Calculated properties

Ta on Sc's site in ScAl7N8 (Cm) (an ordered alloy) was studied in HSE (remark: spin-orbit coupling matters here, and is left out; less sure for a partly filled d or f shell; the host's gap may be too narrow), where its (+2/+1) thermodynamic transition level above the valence band edge equals 3.66 eV, its (+2/+1) thermodynamic transition level below the conduction band edge equals 1.72 eV, its (+1/0) thermodynamic transition level above the valence band edge equals 4.27 eV, its (+1/0) thermodynamic transition level below the conduction band edge equals 1.11 eV, its (0/-1) thermodynamic transition level above the valence band edge equals 5.15 eV and its (0/-1) thermodynamic transition level below the conduction band edge equals 0.23 eV.

Within LAK on r2SCAN geometries, an In atom (bonded to 6 O and 1 H; to 7 O without the defect; 2.45 Å from the defect) at interstitial H (charge -1; as H on metal; nearest metals In at 1.9 Å, In at 2.2 Å, In at 2.5 Å, In at 2.6 Å and Zn at 3.2 Å) in amorphous In-Ga-Zn-O (In:Ga:Zn = 4:1:1) (remark: such values missed their lab check, which had only other elements; a learned potential made the glass; usually not the lowest form at this charge; includes a lasting rearrangement of the glass) is found to have a ¹¹⁵In quadrupole coupling C_Q (eQV_zz/h) of -138 MHz.

the gas-phase dissociative electron attachment e⁻ + LuMe2 → LuMe + CH3⁻ was studied in B2GP-PLYP-D3(BJ)//ωB97X-D3(BJ) (remark: not checked against measurements), where its 0 K thermochemical limit for the reaction equals 2.05 eV.

O vacancy in the vicinity of the a-In3GaZn2O8/a-Al2O3 interface (2.6 Å into the amorphous In3GaZn2O8 from interface 1, total charge 0, reaction: the O vacancy + H2 → 2 H on its cations) was studied in RPBE + transition-state theory with a kT/h prefactor (remark: one path at one site in one model; not checked against measurements), where its decadic logarithm of the ZPVE-corrected rate constant of the reverse reaction in s⁻¹ at 125 °C equals 4.6 and its decadic logarithm of the ZPVE-corrected rate constant of the reverse reaction in s⁻¹ at 400 °C equals 8.2.

Within ωB97X-D3(BJ), the reactant complex of the gas-phase ligand exchange Al(CH3CH(CH3)O)(CH3)2 + AlCl3 → Al(CH3CH(CH3)O)(CH3)Cl + Al(CH3)Cl2 (total electron spin 0) is found to have an entropy change from the isolated reactants at 298 K and 1 bar of -200.4 J/(mol K), a r(O–Al) for the extra bond linking the two reactants of 1.80 Å, a MBO(O–Al) for the additional bond between reactants 1 and 2 of 0.76 and an overall charge on the first reactant's atoms by Hirshfeld (stockholder) partitioning of 0.10 e.

The reaction MoCl5 → MoCl4* + Cl* at a full inhibitor layer of 1-octanethiol (bound by OctSH → C8H17S* + ½ H2; 5.9 per nm²) on bare molybdenum(110) (cell footprint 1.54 nm², gas pressure set to 10 Pa) was studied in transition-state theory on optB88-vdW//r2SCAN+rVV10 (remark: not checked against measurements; from a constrained structure, not a true saddle; the adsorbed precursor is ionized, so this holds only at about one per cell; the final products' energy is unknown; the top may be a constrained point on the way into the layer; with estimated vibrations), where its log10 of the net rate per site in s⁻¹ at 250 °C, ignoring competing reactions equals -27.8, its log10 of the net rate per site in s⁻¹ at 400 °C, ignoring competing reactions equals -21.8 and its log10 of the net rate per site in s⁻¹ at 550 °C, ignoring competing reactions equals -18.0.

Within optB86b-vdW on r2SCAN geometries, migration of the nickel interstitial in cubic tantalum (#229) (remark: not checked against measurements) is found to have a dissolution energy of Ni at the rate-limiting saddle point (reference: bulk nickel) of 2.68 eV.

the formation of RhH2(NH2)(CO)3 from RhH(CO)3 and NH3 by gas-phase oxidative addition was studied in transition-state theory with Eckart tunneling on PBE0-D3(BJ)//ωB97X-D3(BJ) (remark: the same calculation in ωB97M-V missed its lab check on rates; may be far slower at low pressure), where its log₁₀ of the rate coefficient in cm³ molecule⁻¹ s⁻¹ at 100 °C in the high-pressure limit equals -34.4, its log₁₀ of the rate coefficient in cm³ molecule⁻¹ s⁻¹ at 200 °C in the high-pressure limit equals -29.9, its log₁₀ of the rate coefficient in cm³ molecule⁻¹ s⁻¹ at 300 °C in the high-pressure limit equals -27.0 and its log₁₀ of the rate coefficient in cm³ molecule⁻¹ s⁻¹ at 400 °C in the high-pressure limit equals -24.8.

Within transition-state theory on r2SCAN+rVV10, the reaction Si-O + HF → Si-F + H-O of one molecule with one Si-O bond in amorphous Al2SiO5 (at one 1.57 Å bond picked for a low transition state, with the attacked Si bonded to 4 O, and the leaving O to 1 Si and 1 Al at an angle of 121° to the bond) (remark: not checked against measurements; a learned potential made the glass; other bonds change too; rough, as the saddle's unstable mode wasn't resolved; the attacked bond doesn't fully break; no tunnelling or back reaction) is found to have a log10 prefactor (s⁻¹, incl. ZPE term, 25 °C) of 13.2, a log10 prefactor (s⁻¹, incl. ZPE term, 400 °C) of 12.7 and a log10 prefactor (s⁻¹, incl. ZPE term, 900 °C) of 12.6.

The reaction Ru(tmm)(CO)3 → Ru(tmm)(CO)2* + CO (Ru(tmm)(CO)3 = tricarbonyl(trimethylenemethane)ruthenium) at a full inhibitor layer of (dimethylamino)trimethylsilane (bound by SiMe3(NMe2) + H* → SiC3H9* + C2H7N; 2.0 per nm²), less one molecule per cell, on β-Si3N4(0001) with 6.0 OH/nm² and 6.0 NH/nm² (A = 1.50 nm² per cell) was studied in HSE06-D3(BJ)//r2SCAN+rVV10 (remark: not checked against measurements; the slab has a lower form), where its E(adsorbed products) − E(separated reactants) equals 0.53 eV and its reaction energy between isolated reactants and isolated products equals 0.69 eV.

Within rev-vdW-DF2, bis(bis(trimethylsilyl)amido)germanium adsorbed on bare Cu(111) (coverage 0.67 per nm², intact) is found to have a shortest interfacial Ge-Cu bond, adsorbate Ge to substrate Cu of 2.49 Å.

the gas-phase dissociation SiCl3(NMe2) → SiCl2(NMe2) + Cl was studied in PBE0-D3(BJ)//ωB97X-D3(BJ) (remark: not checked against measurements), where its dissociation energy at 0 K equals 4.61 eV.